DFT results

When the Ca-Cu compound Ca$_{5}$Cu$_{2}$ (C2/c, monoclinic) is calculated with DFT (r2SCAN), the average QTAIM atomic volume of Ca is 20.6 Å³ and the average QTAIM atomic volume of Cu is 57.5 Å³.